First-principles data

We ran hybrid DFT (HSE06) on the nitrogen-on-oxygen substitutional defect in amorphous indium-gallium-zinc oxide (In:Ga:Zn molar ratio of 3:1:1) (in place of an O atom that had three In nearest neighbors at 2.06, 2.06 and 2.17 Å) (remark: a learned potential made the glass; not checked against measurements, and a related check on crystals missed; the RPA puts such levels lower in energy; one site in one model) and found that its (+/-) CTL below the CBM is 0.51 eV.

We ran DD-PBE0 on one Cl atom replacing one O atom in amorphous Ga-Zn oxide (Ga:Zn atomic ratio 1:2) (first shell of the O site before the defect is introduced: Ga at 1.85 Å, Zn at 1.97, 2.02 and 2.12 Å) (remark: a learned potential made the glass; not checked against measurements; one site in one model; the ion has left its site, so it's more like an interstitial near a neutral vacancy) and found that its (+/-) CTL below the CBM is 0.46 eV.

When oxygen interstitial in a-InGaZnO4 (at a site where it rests at charge 0 as a peroxide ion, with O bonded to Zn at 1.97 Å, Zn at 2.02 Å, In at 2.52 Å, and O bonded to Ga at 1.92 Å, In at 2.23 Å) is calculated with DFT (r2SCAN) (remark: a learned potential made the glass; not checked against measurements, and a related check on crystals missed; a single hole may be bound too weakly; one site in one model; a lower form of another sort isn't counted), the (0/-) CTL below the CBM is 0.40 eV, the (-/2-) CTL below the CBM is 0.96 eV, the (0/-) CTL above the VBM is 0.99 eV and the (-/2-) CTL above the VBM is 0.43 eV.

When a-Ga-Zn-O (Ga:Zn = 2:1) containing an H_i defect (sample #1, 168 atoms) is calculated with DD-PBE0 (remark: a learned potential made the glass; not checked against measurements), the (+1/-1) transition level below the conduction band minimum (most stable site for each charge state, hydride only for charge -1) is 0.40 eV and the +1/-1 transition level depth below the conduction band edge, from the global-minimum site of each charge state is 0.41 eV.

We ran DD-PBE0 on one N atom replacing one O atom in amorphous In-Zn oxide (In:Zn atomic ratio 1:1) (first shell of the O site before the defect is introduced: Zn at 1.93 Å, In at 2.11, 2.13 and 2.62 Å) (remark: a learned potential made the glass; not checked against measurements, and a related check on crystals missed; one site in one model) and found that its (+/-) CTL below the CBM is 0.91 eV and its (+/-) CTL above the VBM is 1.64 eV.

We ran DD-PBE0 on interstitial O in amorphous In-Ga-Zn-O with an In:Ga:Zn atomic ratio of 5:1:6 (at a site where it rests at charge 0 as a peroxide ion, with O bonded to Ga at 1.88 Å, In at 2.37 Å, and O bonded to Zn at 2.01 Å, Zn at 2.12 Å, In at 2.36 Å) (remark: a learned potential made the glass; not checked against measurements, and a related check on crystals missed; one site in one model; includes a lasting rearrangement of the glass) and found that its (0/2-) CTL below the CBM is 1.25 eV and its (0/2-) CTL above the VBM is 1.66 eV.

We ran DFT (r2SCAN) on a-In-Zn-O (In:Zn = 1:3) containing an O_i defect (at a site where it rests at charge 0 as a peroxide ion, with O bonded to Zn at 2.06 Å, Zn at 2.06 Å, In at 2.40 Å, and O bonded to Zn at 1.96 Å, Zn at 2.16 Å, Zn at 2.24 Å) (remark: a learned potential made the glass; not checked against measurements, and a related check on crystals missed; a single hole may be bound too weakly; one site in one model; a lower form of another sort isn't counted) and found that its (0/-) CTL below the CBM is -0.29 eV and its (0/-) CTL above the VBM is 1.30 eV.

We ran hybrid DFT (HSE06) on a-Ga-Zn-O (Ga:Zn = 5:1) containing an O_i defect (site relaxing to a peroxide at q = 0, d(O–Ga) = 2.00 Å and d(O–Zn) = 2.32 Å on the first O, d(O–Ga) = 1.89, 1.93 Å on the second) (remark: a learned potential made the glass; not checked against measurements, and a related check on crystals missed; the RPA puts such levels lower in energy; one site in one model) and found that its (0/2-) CTL below the CBM is 1.70 eV.

We ran HISS on one Cl atom replacing one O atom in amorphous In-Zn oxide (In:Zn atomic ratio 5:1) (site-averaged value) (remark: a learned potential made the glass; not checked against measurements; some sites trap no further electrons; some of its traps are shallow in r2SCAN, and may ionise in a larger cell) and found that its (+/-) CTL below the CBM is -1.22 eV.

When N on O's site in amorphous In-Zn oxide (In:Zn = 2:1) (at an O site originally bonded to Zn at 1.98 Å, In at 2.12 Å, In at 2.12 Å, In at 2.59 Å) is calculated with DFT (r2SCAN) (remark: a learned potential made the glass; not checked against measurements, and a related check on crystals missed; the RPA puts such levels lower in energy; one site in one model; in a larger cell the conduction band may take its electrons), the (+/-) CTL below the CBM is 0.37 eV.

We ran HISS on interstitial O in amorphous In-Ga-Zn-O with an In:Ga:Zn atomic ratio of 1:1:2 (local structure when q = 0: peroxide unit, O–Zn/O–In = 2.01/2.17 Å for one O and 1.97/2.29 Å for the other) (remark: a learned potential made the glass; not checked against measurements, and a related check on crystals missed; one site in one model; includes a lasting rearrangement of the glass) and found that its (0/2-) CTL below the CBM is 1.21 eV and its (0/2-) CTL above the VBM is 2.21 eV.

When Cl on O's site in amorphous In-Ga-Zn oxide (In:Ga:Zn = 10:1:1) (at an O site originally bonded to Ga at 1.86 Å, In at 2.18 Å, In at 2.24 Å, In at 2.28 Å) is calculated with hybrid DFT (HSE06) (remark: a learned potential made the glass; not checked against measurements; one site in one model; the ion has left its site, so it's more like an interstitial near a neutral vacancy; includes a lasting rearrangement of the glass), the (+/-) CTL below the CBM is -0.52 eV.

When the nitrogen-on-oxygen substitutional defect in amorphous indium-gallium-zinc oxide (In:Ga:Zn molar ratio of 3:1:2) (in place of an O atom that had three In nearest neighbors at 2.08, 2.09 and 2.12 Å) is calculated with HSE06 (relaxed in HSE06) (remark: a learned potential made the glass; not checked against measurements, and a related check on crystals missed; the RPA puts such levels lower in energy; one site in one model), the (+/-) CTL below the CBM is 0.59 eV.

We ran hybrid DFT (HSE06) on interstitial O in amorphous In-Ga-Zn-O with an In:Ga:Zn atomic ratio of 4:1:1 (at a site where it relaxes in charge state 0 to a peroxide ion, with O–In bonds of 2.22, 2.30 and 2.30 Å on one O and 2.16 and 2.17 Å on the other) (remark: a learned potential made the glass; not checked against measurements, and a related check on crystals missed; a single hole may be bound too weakly; one site in one model; includes a lasting rearrangement of the glass) and found that its (0/-) CTL below the CBM is 0.08 eV, its (-/2-) CTL below the CBM is 1.05 eV, its (0/-) CTL above the VBM is 2.02 eV and its (-/2-) CTL above the VBM is 1.06 eV.

When an interstitial O2 molecule in a-InGaZnO of composition In:Ga:Zn = 1:4:1 (at a site beside a void where it rests at charge 0 as a triplet O2 molecule, with O bonded to Zn at 2.37 Å, and O bonded to Zn at 2.50 Å) is calculated with DD-PBE0 (remark: a learned potential made the glass; not checked against measurements, and a related check on crystals missed; one site in one model), the (0/2-) CTL below the CBM is 1.11 eV, the (0/-) CTL below the CBM is 1.47 eV and the (-/2-) CTL below the CBM is 0.76 eV.

When one N atom replacing one O atom in amorphous In-Ga oxide (In:Ga atomic ratio 1:1) (at the oxygen site bound to gallium at 1.82 and 2.01 Å and to indium at 2.16 and 2.20 Å prior to defect formation) is calculated with hybrid DFT (HSE06) (remark: a learned potential made the glass; not checked against measurements, and a related check on crystals missed; the RPA puts such levels lower in energy; one site in one model; includes a lasting rearrangement of the glass), the (+/-) CTL below the CBM is 0.14 eV.

When a-In-Zn-O (In:Zn = 1:5) containing an H_i defect (sample #3, 150 atoms) is calculated with hybrid DFT (HSE06) (remark: a learned potential made the glass; not checked against measurements; the RPA puts such levels lower in energy), the (+1/-1) transition level below the conduction band minimum (most stable site for each charge state, hydride only for charge -1) is -0.68 eV and the +1/-1 transition level depth below the conduction band edge, from the global-minimum site of each charge state is -0.48 eV.

We ran hybrid DFT (HSE06) on O-site vacancy in amorphous quaternary In–Ga–Zn–O, In:Ga:Zn = 1:1:4 (average of all samples) (remark: a learned potential made the glass; not checked against measurements; the RPA puts such levels lower in energy) and found that its +2/0 transition level depth below the conduction band edge, from the global-minimum site of each charge state is -0.15 eV.

When interstitial H in amorphous In-Ga-Zn-O with an In:Ga:Zn atomic ratio of 2:3:1 (sample #8, 174 atoms) is calculated with DD-PBE0 (remark: a learned potential made the glass; not checked against measurements), the (+1/-1) transition level below the conduction band minimum (most stable site for each charge state, hydride only for charge -1) is -0.34 eV and the +1/-1 transition level depth below the conduction band edge, from the global-minimum site of each charge state is -0.04 eV.

When interstitial O2 in amorphous In-Ga-O (In:Ga = 2:1) (averaged over sites neighbouring voids) is calculated with DFT (r2SCAN) (remark: a learned potential made the glass; not checked against measurements, and a related check on crystals missed), the (0/2-) CTL below the CBM is 0.44 eV, the (0/-) CTL below the CBM is 0.55 eV and the (-/2-) CTL below the CBM is 0.33 eV.

When an interstitial O2 molecule in a-InGaZnO of composition In:Ga:Zn = 3:2:1 (next to a void, where at charge 0 it settles as molecular O2 in the triplet state, both O atoms lacking bonds to metal cations) is calculated with HISS (remark: a learned potential made the glass; not checked against measurements, and a related check on crystals missed; one site in one model), the (0/2-) CTL below the CBM is 0.88 eV, the (0/-) CTL below the CBM is 0.91 eV and the (-/2-) CTL below the CBM is 0.86 eV.

We ran hybrid DFT (HSE06) on the fluorine-on-oxygen substitutional defect in amorphous indium-gallium-zinc oxide (In:Ga:Zn molar ratio of 1:3:2) (O site originally coordinated by three Ga at 1.86, 1.87 and 2.19 Å and one In at 2.30 Å) (remark: a learned potential made the glass; not checked against measurements; one site in one model; the ion has left its site, so it's more like an interstitial near a neutral vacancy) and found that its (+/-) CTL below the CBM is -0.18 eV.

When an interstitial O2 molecule in a-InGaZnO of composition In:Ga:Zn = 1:3:6 (cavity-adjacent site, triplet η¹-O2 on Zn when q = 0, r(Zn–O) = 2.43 Å, terminal O not metal-coordinated) is calculated with hybrid DFT (HSE06) (remark: a learned potential made the glass; not checked against measurements, and a related check on crystals missed; one site in one model), the (0/2-) CTL below the CBM is 0.63 eV, the (0/-) CTL below the CBM is 0.96 eV and the (-/2-) CTL below the CBM is 0.30 eV.

We ran DD-PBE0 on one F atom replacing one O atom in amorphous Ga-Zn oxide (Ga:Zn atomic ratio 1:5) (site-averaged value) (remark: a learned potential made the glass; not checked against measurements; some of its traps are shallow in r2SCAN, and may ionise in a larger cell) and found that its (+/-) CTL below the CBM is 0.06 eV.